TiN(100) after 2.8 per nm² N-to-3 Cl replacements on the bare surface, recoil ejection of Ti from the surface, outward kick perpendicular to the surface on the Ti atom (1 Ti-N plus 4 Ti-Cl surface bonds, 0.48 Å below the top atom), 0.71 nm² supercell at 0 K by DFT-r2SCAN → titanium–nitrogen bond length to the surface before the kick 1.98 Å, mean length of its Ti-Cl bonds to the surface before the kick 2.38 Å, Bader charge on the kicked Ti atom before the kick 1.74 e, pre-recoil average Bader net charge of the chlorine atoms bonded to it -0.65 e, pre-recoil average Bader net charge of the nitrogen atoms bonded to it -1.85 e